DFT results

When La₄O₅F₂ [R-3m] is calculated with HSE06 hybrid DFT, the calculated min. direct gap is 5.60 eV.